HSE run on Zr2Cu2Zn [P4/mbm], In_Zn defect, on 1 of 6 sublattice sites finished: density of states within about 0.4 eV of the Fermi level = 0.619 states/eV per atom
r2SCAN+SOC run on Ta4Pt4Si3Ge [Cm] finished: volume = 15.6 Å³/atom
r²SCAN run on Ca2MnBr6, 2D form finished: ionization potential = 6.87 eV
r²SCAN run on Zr6FeGa2 [P-62m] finished: lattice constant a = 7.835 Å, lattice constant c = 3.349 Å
vdW-DF-cx run on MgPtGa3 [I4mm], (100) surface, 7.6 Å film (remark: doubtful) finished: density of states within about 0.2 eV of the Fermi level = 0.377 states/eV per atom
HSE run on Ti4C2SnPb [P2/m] finished: density of states within about 0.4 eV of the Fermi level = 0.468 states/eV per atom, shear modulus (Hill average) = 65.09 GPa, Young's modulus (Hill average) = 168.6 GPa, highest zone-centre vibration of the computed cell = 632.9 cm⁻¹, energy of mixing from Ti2CSn and Ti2CPb in the R-3m structure = 3.858 meV/atom, Poisson's ratio (Hill average) = 0.295
HSE run on NbRhCo4 [F-43m] finished: density of states within about 0.4 eV of the Fermi level = 0.573 states/eV per atom, spin polarisation near the Fermi level = -64.06 %, largest spin moment on one atom = 2.153 μB
BEEF-vdW run on Hf3Ti2S10 [C2/m], 2D form, 1-layer-thick film finished: electron affinity = 5.89 eV
PET-OMat-S (machine-learned potential) run on Cd4SeTe3 [Pm], neutral Cd-on-Te antisite (site 4 of 6), 32-atom cell, from the pure elements finished: formation energy = 2.48 eV
HSE run on MgZrTa2O8 [P2], neutral H_i defect, pure-element reservoirs, 24-atom supercell (remark: doubtful: it includes the strain energy of another functional's geometry) finished: formation energy = 2.16 eV
r²SCAN run on CaOF [C2/m], Cl_O defect, on 1 of 8 sublattice sites finished: net spin moment of the cell = 1 μB, largest spin moment on one atom = 0.755 μB
HSE run on Co3PdNi4 [Pm] (remark: doubtful: the cells may be in different spin or electronic states, so their differences needn't come from the stated change) finished: density of states within about 0.4 eV of the Fermi level = 0.293 states/eV per atom, spin polarisation near the Fermi level = -28.47 %, largest spin moment on one atom = 2.123 μB